According to PBEsol, MgCdZn2O4 in #6 (biaxially strained by +1% in the (010) plane) (remark: doubtful) has a direction-averaged n(0) of 2.287.